- B8PAs6Sb (space group Cm): DFT-HSE06 calculated widest band gap in the vicinity of the Fermi level 1.539 eV, calculated energy gap between occupied and unoccupied states 1.539 eV
- Al8PAs7 (space group R3), As_Al⁰ center (site 4 of 4), 64-atom cell: HLE16 calculated widest band gap in the vicinity of the Fermi level 0.767 eV, calculated energy gap between occupied and unoccupied states 0.767 eV
- OsSr2O6 (space group P-3), V_Sr⁰ center, 27-atom cell: B1WC calculated widest band gap in the vicinity of the Fermi level 2.069 eV, calculated energy gap between occupied and unoccupied states 2.069 eV
- GaAl4Sb5 (space group I-4), neutral Sb vacancy (next to 3 Al and 1 Ga), 30-atom cell: DFT-HSE06 calculated widest band gap in the vicinity of the Fermi level 0.445 eV, calculated energy gap between occupied and unoccupied states 0.000 eV [expt.: Al0.8Ga0.2Sb (alloy, F-43m): band gap = 1.49 eV (300 K, cast ingot, p-type 8.6e17 to 2.8e18 cm-3, optical)]
- Zn2CdMg2O5 (space group Imm2), Mn_Zn center (site 1 of 2), 1 in 10: GW (G₀W₀@r2SCAN) calculated widest band gap in the vicinity of the Fermi level 1.238 eV, calculated energy gap between occupied and unoccupied states 1.238 eV
- In2GaAl3N6 (space group Pm), Si substituting for N (site 2 of 6), 4.17% Si: revPBE0 calculated widest band gap in the vicinity of the Fermi level 1.758 eV, calculated energy gap between occupied and unoccupied states 1.758 eV, M_tot per cell 1 μ_B, maximum local spin moment 0.224 μ_B
- Pb2GeBr6 (space group P-31m), Ar_i⁰ center, 27-atom cell: r2SCAN+rVV10 calculated widest band gap in the vicinity of the Fermi level 2.469 eV, calculated energy gap between occupied and unoccupied states 2.469 eV
- CaSb2F12, sheet: HISS calculated widest band gap in the vicinity of the Fermi level 8.755 eV, calculated energy gap between occupied and unoccupied states 8.755 eV
- Hg2As3Br (space group C2/c), Al_Hg center, 1 in 12: DFT-r2SCAN calculated widest band gap in the vicinity of the Fermi level 1.103 eV, calculated energy gap between occupied and unoccupied states 0.000 eV
- Ge4RuP4 (space group P1), S_P center (site 4 of 4), 1 in 16: rev-vdW-DF2 calculated widest band gap in the vicinity of the Fermi level 0.713 eV, calculated energy gap between occupied and unoccupied states 0.000 eV
- CuY3GeSe7 (space group P63), Pb_Cu center, 1 in 4: DFT-HSE06 calculated widest band gap in the vicinity of the Fermi level 1.273 eV, calculated energy gap between occupied and unoccupied states 0.000 eV
- Lu2Ti2O7 (lutetium titanate) (space group C2/m), V_O⁰ center (3-fold site), 33-atom cell: DFT-PBEsol calculated widest band gap in the vicinity of the Fermi level 2.729 eV, calculated energy gap between occupied and unoccupied states 0.799 eV
- Mo4S5Te3 (space group Pm), Mo_Te⁰ center (site 1 of 3), 24-atom cell: HSE06+D3(BJ) calculated widest band gap in the vicinity of the Fermi level 0.622 eV, calculated energy gap between occupied and unoccupied states 0.622 eV, M_tot per cell 2 μ_B, maximum local spin moment 2.121 μ_B
- SnAl2ZnO6 (space group R3): AM05 calculated widest band gap in the vicinity of the Fermi level 2.808 eV, calculated energy gap between occupied and unoccupied states 2.808 eV
- C3Se2Cl4 (space group P21/m): r2SCAN+D3(BJ)-ATM calculated widest band gap in the vicinity of the Fermi level 1.889 eV, calculated energy gap between occupied and unoccupied states 1.889 eV
- PtCoLa2O6 (space group P21/c), V_La⁰ center, 40-atom cell: r2SCANh calculated widest band gap in the vicinity of the Fermi level 0.506 eV, calculated energy gap between occupied and unoccupied states 0.506 eV, M_tot per cell 15 μ_B, maximum local spin moment 3.014 μ_B